Simulation summary

β-tin | r2SCAN | plasma energy ħω_p 9.1 eV | RMS Fermi speed 1.40 ×10⁶ m/s | ħω_ln 8.7 meV | α²F(ω)/ω-weighted RMS phonon energy 10 meV | product λ⟨ω²⟩ of electron-phonon coupling strength and mean-square phonon energy 82 meV² | phonon energy at which the cumulative electron-phonon coupling λ(ω) reaches half its total 9.4 meV
Cu3Si (space group Cmmm) | r2SCAN | plasma energy ħω_p 7.9 eV | RMS Fermi speed 1.01 ×10⁶ m/s | ħω_ln 17 meV | α²F(ω)/ω-weighted RMS phonon energy 23 meV | product λ⟨ω²⟩ of electron-phonon coupling strength and mean-square phonon energy 180 meV² | phonon energy at which the cumulative electron-phonon coupling λ(ω) reaches half its total 19 meV
yttrium ruthenium silicide Y3Ru4Si12 (space group No. 64) | PBEsol | plasma energy ħω_p 1.9 eV | RMS Fermi speed 0.31 ×10⁶ m/s | ħω_ln 23 meV | α²F(ω)/ω-weighted RMS phonon energy 26 meV | product λ⟨ω²⟩ of electron-phonon coupling strength and mean-square phonon energy 340 meV² | phonon energy at which the cumulative electron-phonon coupling λ(ω) reaches half its total 22 meV
Li2AgPb (space group F-43m) | r2SCAN | plasma energy ħω_p 6.4 eV | RMS Fermi speed 1.06 ×10⁶ m/s | N_↑(E_F) + N_↓(E_F) 0.26 per eV per atom | electron–phonon coupling constant λ 0.47 | transport electron-phonon coupling constant 0.44 | median phonon energy weighted by α_tr²F(ω)/ω 8.3 meV